compound  symmetry  experimental value  method  compression modulus [GPa]
cubic AlAs  -  bulk modulus = 77 GPa (zincblende)  GGA-PBE  67
TiNb2MoN4  P3m1  -  GGA-PBEsol  334
cubic perovskite RbMgF3  -  -  PET-MAD-S 1.6 (machine-learned potential)  72
Pb2Hg2Se3Te  Pm  -  MACE-MPA-0 (machine-learned potential)  29
HfWN2  P-6m2  -  PET-OMat-S (machine-learned potential)  307
Ti2NbMoSi4  Pmm2  -  PET-OMAD-S (machine-learned potential)  161
AgInSn  P3m1  -  PET-OMat-S (machine-learned potential)  44
GaSc5N6  P-6m2  -  GGA-PBEsol  171
BiSc2InN4  P4/mmm  -  GGA-PBEsol  169
YLuTa2O8  C2  -  MACE-MPA-0 (machine-learned potential)  158
AuAg9In2  Cmmm  -  PET-MAD-S 1.6 (machine-learned potential)  81
LuGa3  Pm-3m  -  GGA-PBEsol  79
TaAs  I41md  -  PET-OMAD-S (machine-learned potential)  179
InGaNAs  Pmm2  -  PET-OMat-S (machine-learned potential)  80
BeHg3O4  I-42m  -  PET-OMat-S (machine-learned potential)  101
PdAuSn8  C222  -  GGA-PBE  52